Sn<sub>3</sub>AsTeSe (P2<sub>1</sub>/m, no. 11) was studied in r2SCAN+rVV10, where its occupied Se 4p band centre relative to E<sub>F</sub> equals -3.51 eV.

Within DFT-r2SCAN, CsAgRu2O8 (R-3) is found to have an E<sub>f</sub> of -0.92 eV per atom.

Within DFT-r2SCAN, LaMgPt<sub>4</sub> (F-43m, no. 216) is found to have an intensity reflection coefficient at 450 nm of 54 %, an intensity reflection coefficient at 550 nm of 53 %, an intensity reflection coefficient at 633 nm of 53 % and an intensity reflection coefficient at 650 nm of 52 %.

Within DFT-r2SCAN, YHfCo10 (Pmmm) is found to have an Y-projected spin moment magnitude from a calculation with spin-orbit coupling of 0.25 μ_B, a Hf-projected spin moment magnitude from a calculation with spin-orbit coupling of 0.37 μ_B and a total spin moment (SOC included) of 15.17 μB per formula unit.